Computed values

At the optB88-vdW//rev-vdW-DF2 level, *AlCl3 → *AlCl2 + *Cl over Cu(111) (remark: the same calculation in rev-vdW-DF2 missed its lab check) shows an activation energy from the adsorbed reactant of 0.24 eV and a transition-state level on the energy profile, with the gas-phase reactant as zero of -1.10 eV.
At the transition-state theory on rev-vdW-DF2//r2SCAN+rVV10 level, SiH3Cl adsorbed on clean p(2×2)-reconstructed Ge(100) surface with asymmetric dimers (supercell area of 1.28 nm²) (remark: this method missed its lab check on desorption) shows a kB T² d ln k_des/dT for molecular desorption at 250 °C of 0.28 eV, a log10 of the rate constant for non-dissociative desorption in s⁻¹ at 150 °C of 11.7, a log10 of the rate constant for non-dissociative desorption in s⁻¹ at 250 °C of 12.4, a log10 of the rate constant for non-dissociative desorption in s⁻¹ at 350 °C of 12.8 and a log10 of the rate constant for non-dissociative desorption in s⁻¹ at 450 °C of 13.1.
At the r2SCAN on HSE06 geometries level, N on Si's site in β-Si3N4 [P63/m] (charge 0, spin 1/2, about C1 symmetry, nucleus: Si with 4 N at 1.71 to 1.79 Å, 2.8 Å from the atom with the most spin) shows a net unpaired spin inside the atomic Voronoi polyhedron of 0.008 electrons.
According to optB88-vdW on rev-vdW-DF2 geometries, an ordered monolayer of the carboxylic acid C11H5F17O2 (R-COOH → RCOO* + H*, R = 1H,1H,2H,2H-perfluorodecyl, H* on a surface anion) on bare monoclinic ZrO2(-111) (2.25 molecules per nm², 1 per cell) (remark: not checked against measurements) has a SAM formation energy per molecule vs the unfunctionalized surface and gas-phase precursor (negative if exothermic) of -3.45 eV.
According to r2SCAN+rVV10, the reaction [C6H5N]H* + Ru(EtCp)2 → [C6H5N]Ru(EtCp)* + EtCpH (Ru(EtCp)2 = bis(ethylcyclopentadienyl)ruthenium) at a full inhibitor layer of aniline (bound by aniline + OH* → C6H6N* + H2O; 2.7 per nm²) on amorphous TiO2 with 4.1 OH/nm² (supercell area of 1.46 nm²) (remark: not checked against measurements; an unconfirmed saddle; one patch of a glass that a learned potential made) has an ETS − E(separated reactants) of 1.39 eV and a reaction barrier from the adsorbed state of 2.49 eV.
According to r2SCAN on PBEsol geometries, the prism-plane a-type edge dislocation in hafnium [P6_3/mmc] (b = (1/3)⟨11-20⟩, u = [0001], gliding on (1-100), periodic array of dipoles, d_core–core = 24 Å) (remark: not checked against measurements) has an E_core + Eel per unit length of dislocation of 0.975 eV/Å.
According to r2SCAN meta-GGA, an O atom (bonded to 2 In and 1 Ga; 2.77 Å from the defect) at interstitial H (charge -1; as H on metal; nearest metals Zn at 1.7 Å, Ga at 1.7 Å, Ga at 3.1 Å, Ga at 3.4 Å and Zn at 3.5 Å) in amorphous mixed oxide of indium, gallium and zinc in the atomic proportions 2:2:1 (remark: such values missed their lab check; a learned potential made the glass; usually not the lowest form at this charge) has an oxygen-17 quadrupolar coupling C_Q of 4.89 MHz and a quadrupole asymmetry parameter η of 0.84.
At the RPBE//rev-vdW-DF2 level, OH on the Al-terminated (100) surface of RuAl (remark: the same calculation in rev-vdW-DF2 missed its lab check) shows a formation energy (reference species: H2O(g), H2(g)) of -1.06 eV.